When Ar bound to the Ti vacancy in titanium mononitride (TiN) (Fm-3m) (Ar next to 6 N and 12 Ti, including the vacancy's formation, Ar taken from Ar gas, removed Ti referred to the pure element) is calculated with PBEsol on rescaled r²SCAN geometries (remark: not checked against measurements), the solution energy without ZPE correction is 11.61 eV and the ΔE_sol (with r2SCAN ZPE correction) is 11.67 eV.